DFT results

1. gas-phase reaction CrCp2 + H2O → CrCp(OH) + CpH: CCSD(T)//PBE0-D3(BJ) (remark: not checked against measurements; a ground state's spin is unsure; the program warned about an electronic state; the products need a change of spin; the barrier from the reactants' complex may be much higher) activation enthalpy at 298 K (one step, from separated reactants) 91.4 kJ/mol
2. aqueous conversion of [WO2(C4H4O6)(OH)]⁻ (distorted octahedral, singlet, ligand bound by 1 alcohol O and 2 carboxyl O, protonated at alcohol O and carboxyl O) to [WO2(C4H4O6)(OH)]⁻ (trigonal bipyramidal, singlet, ligand bound by 1 alcohol O and 1 carboxyl O, protonated at alcohol O and carboxyl O), ligand, in any protonation state: L-tartrate: PBE0-D3(BJ)/SMD//B3LYP-D4 with no outer waters (remark: not checked against measurements) standard Gibbs energy change at 25 °C -1.5 kJ/mol
3. ZnInGaO4 in R3m, N on O's site, ordered model, (3 Ga + 1 Zn)-coordinated O site, neutral, 1 unpaired electron, 1e20 defects/cm³, averaged over directions: r2SCAN + T-matrix and Boltzmann transport (remark: this method missed its lab check; leaves out scattering by the defect's spin or reorientation; the real, disordered material conducts heat much less well; probably a little high, from the phonon mesh) reduction of the lattice thermal conductivity at 300 K 1.9 %, added thermal resistivity at 300 K 0.79 m K/kW
4. Ge in place of Zr at the 180° domain wall on (010) in polar orthorhombic (Pca21) ZrO2, with the tetragonal pattern kept and the polar layers in register, charge 0, defect at (0, 0, 0) of the non-polar parent's cell, one defect per 54 Å² of wall: PBEsol on r2SCAN+rVV10 geometries (remark: not checked against measurements) size of its energy difference between the two domains 0.000 eV
5. an extra Ga atom in amorphous Ti42C17N41, relaxed from the largest voids, mean over sites: PBEsol on r2SCAN geometries (remark: not checked against measurements; a learned potential made the glass) solution energy (against bulk Ga) 0.41 eV
6. In1 P1 in No. 216, Shockley partial of 90° character, Burgers vector 1/6⟨112⟩, line along ⟨110⟩, glide plane (111), core structure: glide set, with the single-period reconstruction, dipole array with cores 20 Å apart: r²SCAN (remark: the same calculation in HSE06 missed its lab check) highest filled level above the bulk valence band (over both cores, with a bulk gap of 1.03 eV) 0.55 eV, lowest empty level above the bulk valence band (over both cores, with a bulk gap of 1.03 eV) 0.88 eV
7. cyclo[CH(SiH<sub>3</sub>)CHCHCHCH] adsorbate on Ni-terminated Ni<sub>2</sub>Si(100) in the δ phase (setting with b < a < c): r2SCAN+rVV10//rev-vdW-DF2 (remark: the same calculation in rev-vdW-DF2 missed its lab check on binding energies) harmonic free energy of adsorption at 10 Pa (200 °C) -2.01 eV, harmonic free energy of adsorption at 10 Pa (300 °C) -1.69 eV, harmonic free energy of adsorption at 10 Pa (400 °C) -1.38 eV
8. α-quartz SiO<sub>2</sub>, interstitial Cu atom adjacent to C incorporated on the Si sublattice, charge +2, spin 1/2, about C1 symmetry, nucleus: C with 3 O at 1.27 to 1.30 Å, part of the defect, 3.39 Å from the atom with the most spin: DD-PBE0 on HSE06 geometries isotropic ¹³C hyperfine coupling a -0.03 MHz, axial ¹³C hyperfine coupling b (A∥ = a + 2b) 0.49 MHz, net spin on the atom (in its Voronoi cell) 0.000 electrons
9. amorphous In-Ga-Zn oxide (In:Ga:Zn = 3:1:1), O atom (neighbours Zn at 1.99 Å (which has 4 O), In at 2.14 Å (6 O), In at 2.23 Å (6 O), In at 2.35 Å (6 O)), defect-free, quenched sample 2: LAK ΔSCF on r2SCAN geometries (remark: not checked against measurements; a learned potential made the glass) core-level O 1s binding-energy shift (relative to its element's mean in the defect-free film) -0.47 eV
10. m-ZrO<sub>2</sub>, O vacancy, charge +1, spin 1/2, on the O site with 3 Zr at a mean 2.09 Å, about C1 symmetry, nucleus: Zr with 6 O at 2.04 to 2.26 Å, 3.47 Å from the atom with the most spin: DD-PBE0 on HSE06 geometries (remark: hardly checked against measurements for such a metal; the orbital term is left out, and may be large; the isotropic part lacks core polarization) axial ⁹¹Zr hyperfine coupling b (A∥ = a + 2b) -10.4 MHz
11. zinc-blende SiGe in F-43m, vacancy of Ge next to interstitial F, an ordered alloy, in its lowest form at each charge: HSE (remark: the spin is unsure; not checked against measurements) relaxation volume (charge -1, Fermi level at the valence band top) -2.4 Å³, relaxation volume (charge -1, Fermi level at the conduction band bottom) 0.3 Å³, slope of the formation energy with tensile biaxial strain in the (001) plane (charge -1, Fermi level at the valence band top, minimum over orientations) 12 meV/%, slope of the formation energy with tensile biaxial strain in the (001) plane (charge -1, Fermi level at the valence band top, maximum over orientations) 19 meV/%, slope of the formation energy with tensile strain under uniaxial stress along [110] (charge -1, Fermi level at the valence band top, minimum over orientations) -32 meV/%, slope of the formation energy with tensile strain under uniaxial stress along [110] (charge -1, Fermi level at the valence band top, maximum over orientations) 47 meV/%
12. gas-phase dissociation As(OMe)2⁻ → As(OMe)⁻ + OCH3: ωB97M-V//ωB97X-D3(BJ) (remark: not checked against measurements) dissociation energy at 0 K 3.07 eV